{"formula": "CsRbHfI6", "sg": "F-43m", "xc": "PET-OMat-S (machine-learned potential)", "compression modulus [GPa]": 7}